## V segregated at the Σ3 (112)[1$\bar{1}$0] symmetric tilt grain boundary in fcc Cu, most compressed Cu substitutional site, solute coverage 1/0.63 nm⁻²
r²SCAN results
remark: this method missed its lab check
segregation energy relative to a substitutional site in bulk Cu (negative = favorable segregation): 0.27 eV